OH-terminated m-ZrO2(-111) (4.5 bridging OH nm⁻²), surface Zr atom (bonded to 6 O, and to O of the adsorbate; 1.8 Å below the adsorbate-free surface's top heavy atom) beside reacted acetylacetone (enol) (split into C5H7O2 (on Zr) and H (on O)), adsorbed at a surface density of 0.75 × 10¹⁴ per cm²; HSE06 ΔSCF on r²SCAN+rVV10 geometries (remark: its lab check passed, but had no case like this; its calibration, in a metal, may not carry over; other products may be lower; less sure for a transition metal in a compound); zirconium 3d5/2 ionisation energy referred to the adsorbate-free surface's vacuum level after calibration against a single measured line 186.26 eV